compound	symmetry	system	theory	result	lab value
tetragonal Ge1 Ta2(101) slab	#140	slab thickness = 4.0 Å	HISS	theoretical band gap 0.00 eV	bulk Ge1 Ta2 (phase not stated): band gap = 0 eV (a metal, no gap)
Ti₂GaN MAX phase	-	Ga-site Sn (SnGa), sublattice concentration 1/8	DFT-PBEsol	DOS within ~0.4 eV of EF 0.444 states/eV per atom	-